{"compound": "MnFeAu4Ga2", "space_group": "P4/mmm, tetragonal", "method": "LDA", "E_form [eV atom⁻¹]": 0.0}
{"compound": "Ti3Ta3Si4", "space_group": "Amm2, orthorhombic", "method": "optB88-vdW", "remark": "doubtful: it includes the strain energy of another functional's geometry", "E_form [eV atom⁻¹]": -0.6}
{"compound": "NiCu3Al", "space_group": "I4mm", "method": "WC", "remark": "doubtful: it includes the strain energy of another functional's geometry", "E_form [eV atom⁻¹]": -0.1}
{"compound": "BaCa3S4", "space_group": "Cmmm, orthorhombic", "system": "P-1 atomic arrangement", "method": "PET-OMat-S (machine-learned potential)", "E_form [eV atom⁻¹]": -2.1}
{"compound": "Co3Ge2Te2", "space_group": "R-3m, rhombohedral", "method": "rSCAN", "remark": "doubtful: it includes the strain energy of another functional's geometry", "E_form [eV atom⁻¹]": 0.3}
{"compound": "TiV2Mn", "space_group": "Fm-3m, cubic", "method": "HSE", "E_form [eV atom⁻¹]": 0.5}
{"compound": "Ge4Se5S", "space_group": "C2/m, monoclinic", "method": "MACE-MPA-0 (machine-learned potential)", "remark": "doubtful: it relaxed to a cell whose proportions differ from the given one's by over 8%", "E_form [eV atom⁻¹]": -0.2}
{"compound": "Mg4Te2I3Br", "space_group": "Cm", "method": "HSE06+D3(BJ)", "E_form [eV atom⁻¹]": -1.4}
{"compound": "Hf2TaPdSi4", "space_group": "Pmm2, orthorhombic", "method": "r2SCAN-L", "remark": "doubtful: it includes the strain energy of another functional's geometry", "E_form [eV atom⁻¹]": -0.2}
{"compound": "LaAlCl6", "space_group": "C2", "method": "rev-vdW-DF2", "E_form [eV atom⁻¹]": -2.1}
{"compound": "TiPt3Al5", "space_group": "Imm2, orthorhombic", "method": "SevenNet-l3i5 (machine-learned potential)", "E_form [eV atom⁻¹]": -0.9}
{"compound": "Hf4TiNbN6", "space_group": "P3m1, trigonal", "method": "GGA-PBEsol", "E_form [eV atom⁻¹]": -1.8}
{"compound": "Y5CoPd4", "space_group": "P4/mmm", "method": "HSE", "remark": "doubtful: it includes the strain energy of another functional's geometry", "E_form [eV atom⁻¹]": -0.9}
{"compound": "Ge3SeTe2", "space_group": "I4/mmm, tetragonal", "method": "SevenNet-0 (machine-learned potential)", "E_form [eV atom⁻¹]": -0.1}
{"compound": "LiZnIn", "space_group": "C2/m, monoclinic", "method": "GGA-PBEsol", "E_form [eV atom⁻¹]": -0.2}
{"compound": "Sn2TaZrO6", "space_group": "R3m, rhombohedral", "method": "MACE-MPA-0 (machine-learned potential)", "E_form [eV atom⁻¹]": -2.4}
{"compound": "CsSbSeTe", "space_group": "R3m, rhombohedral", "method": "PET-OMAD-S (machine-learned potential)", "E_form [eV atom⁻¹]": -0.6}
{"compound": "GaAl2B2Sb5", "space_group": "R3m, rhombohedral", "method": "r²SCAN", "E_form [eV atom⁻¹]": 0.1}
{"compound": "La2Ag3Al", "space_group": "Fmmm, orthorhombic", "method": "MS-PBEl", "remark": "doubtful: it includes the strain energy of another functional's geometry", "E_form [eV atom⁻¹]": -0.4}
{"compound": "Sn2P3O10", "space_group": "Cm, monoclinic", "method": "LDA", "remark": "doubtful: it includes the strain energy of another functional's geometry", "E_form [eV atom⁻¹]": -2.2}
{"compound": "Cu2GeS2Te", "space_group": "Imm2", "method": "r2SCAN+D3(BJ)", "remark": "doubtful: it includes the strain energy of another functional's geometry", "E_form [eV atom⁻¹]": -0.3}
{"compound": "C4H12F4O2S2Sn2", "space_group": "P-1, triclinic", "method": "rVV10", "E_form [eV atom⁻¹]": -0.8}
{"compound": "RuCo4Ir3", "space_group": "Pmmm, orthorhombic", "method": "MACE-MPA-0 (machine-learned potential)", "E_form [eV atom⁻¹]": 0.1}
{"compound": "Rh2GaAs", "space_group": "Pmc21, orthorhombic", "method": "GGA-PBEsol", "E_form [eV atom⁻¹]": -0.5}
{"compound": "In6NP4As", "space_group": "P3m1", "method": "GGA-PBEsol", "E_form [eV atom⁻¹]": -0.1}
{"compound": "Pb4SSe2Te", "space_group": "F222, orthorhombic", "method": "PET-OMAD-S (machine-learned potential)", "E_form [eV atom⁻¹]": -0.5}
{"compound": "ScHfAu4", "space_group": "C2/m, monoclinic", "method": "BLYP", "remark": "doubtful: it includes the strain energy of another functional's geometry", "E_form [eV atom⁻¹]": -0.7}
{"compound": "AgCuAl2Te4", "space_group": "I-4", "method": "SG4", "E_form [eV atom⁻¹]": -0.2}
{"compound": "GeSSe", "space_group": "P2, monoclinic", "method": "HSE06+D3(BJ)", "E_form [eV atom⁻¹]": -0.4}
{"compound": "HfWSe4", "space_group": "P2/m", "method": "r2SCAN+rVV10", "E_form [eV atom⁻¹]": -0.9}
{"compound": "LiRhSi2O6", "space_group": "R3, rhombohedral", "method": "SOGGA", "E_form [eV atom⁻¹]": -2.1}
{"compound": "SrCaCo4C4", "space_group": "I422", "method": "GGA-PBEsol", "E_form [eV atom⁻¹]": 0.2}